Calculated properties

compound; symmetry; system; functional; remark; result; experimental value
Mo2GaC MAX phase; P63/mmc; -; PBEsol+DMFT; -; "largest lasting magnetic moment of any d shell in the paramagnetic regime 0.110 μB; largest equal-time local magnetic moment of any d shell 1.748 μB; quasiparticle mass renormalisation 1.094"; -
C6Cl2N4S2; #14; at a pressure of 4 GPa; HSE06+D3; -; "maximum first-shell S–neighbour separation r_max 1.580 Å; dilatation ΔV/V -18.06 %"; -
In5AlAs4Sb2; Pmm2; +5.4% shear strain between [010] and [100]; DFT-PBEsol; -; "ΔE vs. the undeformed cell 4.394 meV per atom; σ_shear 0.908 GPa"; -
Sn3In3Au4Sb2; #160; -; DFT-r2SCAN; -; "lattice constant a 4.653 Å; cell parameter along the c axis 48.16 Å; crystallographic density Dx 9.555 g/cm3; mean nearest-neighbour (NN) spacing 2.866 Å"; -
C2H4N2Te2; P21/c; -; DFT-r2SCAN; -; conduction-band effective mass 1.07 m_0; -
ordered TaMo0.5W0.5S4; #25; -; r²SCAN+D3(BJ); -; heat of formation -1.15 eV per atom; -
Mn3BeTe4; #115; -; DFT-r2SCAN; -; magnetization M 0.00 μ_B/atom; -
ordered Zn0.5Cd0.5Se2; #14; -; SevenNet-l3i5 (machine-learned potential); -; wavenumber of the lowest-lying optical phonon at the Brillouin zone centre (negative if imaginary) 36.80 cm^-1; -
C8H26Al2N4; #2; -; rVV10; doubtful: the cell isn't fully relaxed; hole eff. mass (directional harmonic avg.) 3.117 m_0; -
NiHf3O; #63; -; WC; doubtful: it includes the strain energy of another functional's geometry; heat of formation -1.39 eV per atom; -
MgSiO3 post-perovskite; Cmcm; at 1.5 GPa; TASK; -; computed band gap 7.69 eV; MgSiO3 (enstatite, Pbca) at ambient pressure: band gap = 8.8 eV (300 K, normal-incidence specular reflectance)
ErAgPb; P-62m; -; DFT-PBEsol; -; "lattice constant a 7.403 Å; cell parameter along the c axis 4.575 Å; crystallographic density Dx 11.07 g/cm3; mean nearest-neighbour (NN) spacing 2.976 Å"; -
AuPtCa2; #38; uniaxial strain ∥ [100]: +1.2%; CHGNet 0.3.0 (machine-learned potential); without LO-TO splitting; highest-frequency Γ mode without LO–TO splitting 158 cm^-1; -
WCu; Pmma; -; DFT-PBEsol; -; "near-Fermi-level density of states (DOS, window half-width ≈ 0.2 eV) 0.608 states/eV per atom; ⟨vF⟩ 4.588 10⁵ m/s"; -
ordered NaSbSe0.5S1.5; #12; -; PET-OMAD-S (machine-learned potential); -; "modulus of rigidity (Hill average) 23.46 GPa; Hill-averaged Young's modulus 58.04 GPa; highest Γ-point phonon frequency of the simulation cell 248.2 cm^-1; ΔE vs. Pm order -0.460 meV per atom; Poisson's ratio from the Hill-averaged bulk and shear moduli 0.237; isotropic aggregate VP 4.045 km/s"; -
MoTi3B4; #166; -; DFT-PBEsol; -; mean atomic volume 11.1 Å3/atom; -
In6P4SbAs; #21; -; DFT-r2SCAN; -; "S-wave velocity of the polycrystalline material 2.462 km/s; Debye temperature derived from elastic moduli 270.4 K"; -
Y2Ni2Si; Immm; -; DFT-PBEsol; -; heat of formation -0.69 eV per atom; -
InAuMg2S4; #121; ε_biax = +3% in the (001) plane; r²SCAN+D3(BJ); -; computed band gap 1.51 eV; -
Al3Cr4Hf; #123; -; DFT-r2SCAN; -; bulk modulus B 126 GPa; -
NiPd2Si4; #12; uniaxial strain ∥ [100]: +0.8%; DFT (LDA); -; near-Fermi-level density of states (DOS, window half-width ≈ 0.2 eV) 0.340 states/eV per atom; -
Ni2Ru3Mo; #38; -; DFT-r2SCAN; -; mean atomic volume 12.9 Å3/atom; -
Sc3CuSnSe7; P63; -; MACE-MPA-0 (machine-learned potential); -; heat of formation -1.06 eV per atom; -
In3Te2; #166; at a pressure of 3 GPa; DFT-r2SCAN; -; near-Fermi-level density of states (DOS, window half-width ≈ 0.2 eV) 0.293 states/eV per atom; -
ordered InP0.5As0.25Sb0.25; #156; -; DFT-r2SCAN; -; "stiffness matrix element C44 22.88 GPa; Poisson's ratio from the Hill-averaged bulk and shear moduli 0.297; empirically estimated Vickers hardness 4.057 GPa; isotropic aggregate VP 4.229 km/s; S-wave velocity of the polycrystalline material 2.274 km/s; Debye temperature derived from elastic moduli 247.0 K"; -
MnCu5As; P4/mmm; at 20 GPa; PET-OMat-S (machine-learned potential); -; mean atomic volume 12.2 Å3/atom; -
RhGe4; #152; -; DFT (LDA); doubtful: the average over energy may be far from the value at the Fermi level itself, and can even change the other way; near-Fermi-level density of states (DOS, window half-width ≈ 0.4 eV) 0.272 states/eV per atom; -
CdGa4Sb4Se; R3m; +1.6% biaxial strain in the (0001) plane, other dimensions held; PET-MAD-S 1.6 (machine-learned potential); -; "ΔE vs. the undeformed cell 5.204 meV per atom; mean biaxial stress (tension positive) 1.724 GPa"; -
Ni2RhTa; #123; -; DFT-r2SCAN; -; "stiffness matrix element C13 183.8 GPa; stiffness matrix element C33 367.2 GPa; stiffness matrix element C44 154.0 GPa; Poisson's ratio from the Hill-averaged bulk and shear moduli 0.289; isotropic aggregate VP 5.712 km/s; S-wave velocity of the polycrystalline material 3.112 km/s"; -
GaNiPdAg; #47; -; DFT-r2SCAN; doubtful; ⟨vF⟩ 3.939 10⁵ m/s; -
Ruddlesden-Popper Zr3Ba4S10; #139; uniaxial strain ∥ [110]: -1.5%; CHGNet 0.3.0 (machine-learned potential); -; mean atomic volume 26.8 Å3/atom; -
VZr2HfN4; #8; uniaxial strain ∥ [100]: -0.75%; DFT-PBEsol; -; "lattice constant a 5.417 Å; unit-cell edge length b 3.160 Å; cell parameter along the c axis 10.32 Å; crystallographic density Dx 8.929 g/cm3; mean nearest-neighbour (NN) spacing 2.191 Å; minimum distance from N to its nearest neighbors 2.117 Å"; -